{"formula": "NH₂/NH-terminated β-Si₃N₄(0001) with 6.0 NH₂ nm⁻² and 6.0 NH nm⁻²", "case": "adsorbed product of the step Ni(CO)4 → Ni(CO)3* + CO, adsorbate coverage of 0.67 per nm²", "xc": "r2SCAN on r2SCAN+rVV10 geometries", "remark": "the product may have lower forms", "adsorption-induced vacuum level shift ΔE_vac (relative to the surface without adsorbate) [eV]": 0.97}